Calculations on Sr2NiNbO6 [I4/mcm] with r²SCAN yield a formation energy of -2.69 eV per atom. Calculations on DyNi2Si2 [I4/mmm] with GGA-PBE yield a formation energy of -0.86 eV per atom. Calculations on AgO [P63/mmc] with GGA-PBE yield a formation energy of 0.12 eV per atom. Experimentally, Ag2O2 (P21/c) has a formation enthalpy of -24.3 kJ/mol (single crystal, 298 K). Calculations on NpGa6 [P4bm, no. 100] with r²SCAN yield a formation energy of -0.27 eV per atom. With r²SCAN+rVV10, we obtain for Cs2Rb4SbP [R-3m] a formation energy of -0.43 eV per atom. Calculations on Tl2PtI6 [P2_1/c, no. 14] with GGA-PBE yield a formation energy of -0.40 eV per atom. With r²SCAN, we obtain for Na3FeO2 [Fmmm, no. 69] a formation energy of -1.24 eV per atom. Calculations on Na5Hf2F13 [C2/m] with GGA-PBE yield a formation energy of -3.33 eV per atom. Calculations on LaPtSb [P63mc] with r²SCAN yield a formation energy of -1.34 eV per atom. Calculations on Ca2FeIrO6 double perovskite with r²SCAN+rVV10 yield a formation energy of -2.14 eV per atom. Calculations on KNaBe2H6 [I4/mmm, no. 139] with r²SCAN yield a formation energy of -0.24 eV per atom. Calculations on ClO2 [P-1, no. 2] with r²SCAN+D4 yield a formation energy of 0.14 eV per atom.